compound, system, theory, remark, result
vapor-phase elimination of atomic H from MoHCl4 to give MoCl4, -, B2GP-PLYP-D3(BJ)//ωB97X-D3(BJ), not checked against measurements, "bond strength (BDE, 0 K) 1.29 eV"
c-BP, "carbon-for-boron substitution, using elemental reference phases for the atomic chemical potentials", rev-vdW-DF2 with HSE06 band edges, not checked against measurements, E_form (E_F at midgap) 2.21 eV; defect charge state q (E_F at midgap) 1 e
SiI4 adsorbed on the hydroxylated α-Al2O3 (0001) surface (15.3 bridging OH nm⁻²), molecularly adsorbed at 0.73 per nm², r2SCAN+rVV10, -, "min. d(H···I), H-bond with surface O-H as the donor 2.79 angstrom; maximum adsorption-induced I–Si bond length change 0.009 angstrom"
tetragonal (P42/nmc) HfO2 with Y on 6.25% of the cation sites and Ta on 6.25% of the cation sites, "stress-free, one quasi-random Hf28Y2Ta2O64 cell", hybrid DFT (HSE06), "not checked against measurements; the tetragonal cell is distorted, and is tetragonal only on average", "shortest axis of the pseudocubic unit cell 5.080 angstrom; pseudocubic lattice parameter b_pc, with a_pc ≤ b_pc ≤ c_pc 5.086 angstrom; longest edge of the pseudocubic cell 5.206 angstrom"